Simulation summary

We ran r²SCAN on Cu₄As (I4/m) (-2.4% [110] uniaxial strain) and found that its lowest optical phonon at the zone centre (negative if imaginary) is 105.3 cm⁻¹.

We ran GGA-PBEsol on Cs₂CaMgF₆ (Fm3̄m) and found that its lowest optical phonon at the zone centre (negative if imaginary) is 82.60 cm⁻¹, its mean electronic relative permittivity is 2.474, its long-wavelength refractive index (mean over directions) is 1.573 and its birefringence (extraordinary less ordinary index) is 0.000.

When PbAgBi (P6₃mc) is calculated with PET-OMAD-S (machine-learned potential), the lowest optical phonon at the zone centre (negative if imaginary) is 35.49 cm⁻¹.

When LT-TiPtGe (+0.8% equibiaxial strain in (001)) is calculated with r²SCAN, the lowest optical phonon at the zone centre (negative if imaginary) is 193.8 cm⁻¹.

When Ta₂NbWCu₂ (Cmmm) is calculated with GGA-PBEsol, the lowest optical phonon at the zone centre (negative if imaginary) is 44.30 cm⁻¹.

When Cs₂SnCl₂I₂ (I4/mmm) is calculated with PET-OMAD-S+D3(BJ) (machine-learned potential), the lowest optical phonon at the zone centre (negative if imaginary) is 25.90 cm⁻¹.

We ran HSE on Zr₆WPt (I4/mmm) (uniaxial ε_[110] = -2.4%, ε_⊥ = 0) and found that its lowest optical phonon at the zone centre (negative if imaginary) is 107.2 cm⁻¹.

We ran GGA-PBEsol on Mg₉InGa₂ (P4/mmm) and found that its lowest optical phonon at the zone centre (negative if imaginary) is 60.43 cm⁻¹.

We ran r²SCAN on A15 Nb₃Rh (ε_biax = +1.5% in the (001) plane, all other strains zero) and found that its lowest optical phonon at the zone centre (negative if imaginary) is 102.3 cm⁻¹.

When half-Heusler ZrPtSn (-3% [001] uniaxial strain) is calculated with PET-OMAD-S (machine-learned potential), the lowest optical phonon at the zone centre (negative if imaginary) is 167.0 cm⁻¹.

When ordered MgS₀.₅Te₀.₅ (R3m) is calculated with r²SCAN, the lowest optical phonon at the zone centre (negative if imaginary) is 31.18 cm⁻¹.

We ran PET-OMat-S (machine-learned potential) on In4GaAsSb4 (Imm2) (+1.2% biaxial strain in the (001) plane) and found that its lowest optical phonon at the zone centre (negative if imaginary) is 31.56 cm⁻¹.

We ran SevenNet-0 (machine-learned potential) on Hf₂SnTiO₈ (Cmm2) and found that its lowest optical phonon at the zone centre (negative if imaginary) is 92.46 cm⁻¹.

When TiSn₂Se₆ (C2/m) (-1.2% [010] uniaxial strain) is calculated with rVV10, the lowest optical phonon at the zone centre (negative if imaginary) is -77.49 cm⁻¹.

When LaCu₂BiO₂Se₂ (P4mm) (ε_biax = +1.5% in the (100) plane, all other strains zero) is calculated with GGA-PBEsol, the lowest optical phonon at the zone centre (negative if imaginary) is 39.34 cm⁻¹.

We ran GGA-PBEsol on Hg₂SiSeS₃ (P1) and found that its lowest optical phonon at the zone centre (negative if imaginary) is 37.15 cm⁻¹.